Computed values

Mo Σ5(210) STGB
functional: LDA (VASP, on a learned potential's structure, mesh ang: 45)
boundary energy: 2.157 J/m²

Mo Σ3(111) with S_i at each of GB sites 1 and 3
functional: r2SCAN (VASP, on a learned potential's structure, cutoff ev: 450, mesh ang: 32, semicore: True)
segregation energy per defect: -2.18 eV

Ge diffusion via the Si¹⁺-Si²⁺-O path at the Si(110)/SiO<sub>2</sub> interface (model C, entry site 38, d(Si-Si) = 2.36 Å, ∠Si-O-Si = 139°)
functional: PET-MAD (a learned potential)
migration barrier: 0.45 eV

a Σ11(113) grain boundary in Cu with O in hole 2
functional: r2SCAN (our DFT code, on a learned potential's structure, mesh ang: 28, transmission mesh ang: 130)
specific resistance: 1.726 fΩ m²

departure of SiO from H<sub>3</sub>Si-OSiF
functional: MP2 (Psi4, basis: cc-pwCVTZ)
barrier: 1.801 eV

P for Si in plane 3 (site 1, with 1 Ge and 3 Si as neighbours) at a contact of amorphous Ti0.62(Si,Ge)0.38 on Si0.5Ge0.5, sample 2
functional: r2SCAN (VASP, unrelaxed, cells: 2)
segregation energy from the bulk: -0.71 eV
shift of the electron barrier: -0.502 eV

substitutional Sb on Si site 4 (1 Co and 4 Si neighbors) in layer 2 of the a-Co<sub>0.50</sub>Si<sub>0.50</sub>/Si interface (sample 2)
functional: r2SCAN (VASP, relaxed, cutoff ev: 500, datasets: semicore, spin orbit: False)
segregation energy from the bulk: -0.88 eV
shift of the electron barrier: -0.280 eV
volume added by the dopant: 10.0 Å³

Sb migration along the Si⁰-Si²⁺-O path at the Si(110)/SiO<sub>2</sub> interface (model C, entry 46, Si-Si bond length 2.36 Å, Si-O-Si bond angle 141°)
functional: HSE06
formation energy relative to the atom in crystalline Si: 3.91 eV
energy change in the hop: -1.05 eV
migration barrier: 0.62 eV

oxygen on a monolayer of Al on Pt on Al(111) at +2% strain
functional: the mean of r2SCAN and BEEF-vdW
O adsorption energy from 1/2 to 1 ML: -5.55 eV
energy of swapping the top two layers under oxygen: 2.7 eV/atom

Mo Σ3(111) with substitutional O at one expanded GB site in a cell of 2 times the boundary area
functional: r2SCAN (our DFT code, on a learned potential's structure, grain ang: 15, mesh ang: 32)
segregation energy per defect: -0.0900 eV
boundary energy: 2.00 J/m²

Al-doped a-Ti<sub>0.50</sub>(Si,Ge)0.50/Si<sub>0.5</sub>Ge<sub>0.5</sub> contact (wide sample 7, dopant on Si site 1 in plane 3, coordination: 3 Ge + 1 Si)
functional: r2SCAN
volume added by the dopant: 0.914 Å³
energy left once the dopant is taken out: 0.0011 eV
volume change left once the dopant is taken out, in size: 0.15 Å³

oxygen chemisorbed on a one-atom-thick technetium overlayer on silver on the (111) face of palladium at +2 percent strain
functional: the mean of r2SCAN and BEEF-vdW
O adsorption energy at 1/4 ML: -4.26 eV
energy of swapping the top two layers under oxygen: 0.90 eV/atom

phosphorus incorporated in the film on the Si site surrounded by 7 Ti and 2 Si atoms (site 24) in wide sample 6 of silicon contacted with amorphous Ti<sub>0.50</sub>Si<sub>0.50</sub>
functional: r2SCAN (our DFT code, unrelaxed, k points: 3)
segregation energy from the bulk: -1.02 eV
shift of the electron barrier: -0.003 eV

O* on Ru_ML/Re(0001) after O<sub>2</sub> exposure (30 L, T = 200 K)
functional: kinetic Monte Carlo on BEEF-vdW (VASP)
oxygen coverage: 0.73 ML

S substituting for Si on the film side of the interface between Si and amorphous Ti<sub>0.50</sub>Si<sub>0.50</sub> (sample 7, site 11, coordinated by 7 Ti and 2 Si)
functional: HSE06 + spin-orbit coupling
segregation energy from the bulk: -2.53 eV
shift of the electron barrier: 0.000 eV

Sn substituting for Si in plane 3 (site 3, 4 Si neighbors) at the a-Ni<sub>0.50</sub>Si<sub>0.50</sub>/Si interface, sample 4
functional: r2SCAN
volume added by the dopant: 7.47 Å³
energy left once the dopant is taken out: 0.0014 eV
volume change left once the dopant is taken out, in size: 0.25 Å³